{"compound": "BaSe2S", "space_group": "P-421m", "system": "-3% uniaxial strain along [100], other dimensions held", "method": "HISS", "remark": "without LO-TO splitting", "highest phonon wavenumber at q = 0 (without LO–TO splitting) [cm^-1]": 421}
{"compound": "trigonal Ti3VC2Ga2", "space_group": "P3m1", "method": "hybrid DFT (HSE06)", "remark": "without LO-TO splitting", "highest phonon wavenumber at q = 0 (without LO–TO splitting) [cm^-1]": 685}